Computed values

## ZrMn5Ga7 [Imm2]
r²SCAN results
ħω_p: 1.57 eV
root-mean-square Fermi velocity: 1.85 ×10⁵ m/s
resistivity–mean free path product (ρλ): 39.9 ×10⁻¹⁶ Ω m²
minimum plasma frequency: 1.48 eV
ħω_p (max): 1.68 eV
electrical resistivity times electron mean free path (ρ·λ) for transport along the best axis: 37.2 ×10⁻¹⁶ Ω m²

## Rh₂Hf₂Sc [Cmcm]
r²SCAN results
ħω_p: 3.90 eV
root-mean-square Fermi velocity: 4.10 ×10⁵ m/s
resistivity–mean free path product (ρλ): 14.5 ×10⁻¹⁶ Ω m²
minimum plasma frequency: 2.04 eV
ħω_p (max): 5.22 eV
electrical resistivity times electron mean free path (ρ·λ) for transport along the best axis: 7.87 ×10⁻¹⁶ Ω m²

## ZnCuNiTi [F4̄3m]
r²SCAN results
ħω_p: 4.19 eV
root-mean-square Fermi velocity: 3.30 ×10⁵ m/s
resistivity–mean free path product (ρλ): 9.80 ×10⁻¹⁶ Ω m²

## MgAg6Zn [P4/mmm]
r²SCAN results
ħω_p: 7.97 eV
root-mean-square Fermi velocity: 12.4 ×10⁵ m/s
resistivity–mean free path product (ρλ): 9.96 ×10⁻¹⁶ Ω m²
minimum plasma frequency: 7.94 eV
ħω_p (max): 8.04 eV
electrical resistivity times electron mean free path (ρ·λ) for transport along the best axis: 9.87 ×10⁻¹⁶ Ω m²